| Formula | Space group | System | Method | Remark | Substitutional energy [eV] |
|---|---|---|---|---|---|
| orthorhombic Ta₃WIr₄ | No. 47 | point defect Au_Ir (next to 4 Ir, 6 Ta and 2 W), site fraction 1/16 | PBEsol | - | 1.00 |
| triclinic Zn₂BiVO₆ | No. 2 | point defect Cd_Bi, site fraction 1/4 | vdW-DF-cx | doubtful: it includes the strain energy of another functional's geometry | 2.20 |
| trigonal SrCaS₂O₈ | No. 164 | point defect F_O (1-fold site), site fraction 1/24 | r2SCAN | - | 1.40 |
| wurtz-stannite Cu₂CdSiS₄ | - | point defect Ta_Cu, site fraction 1/8 | SOGGA11 | doubtful: it includes the strain energy of another functional's geometry | 3.03 |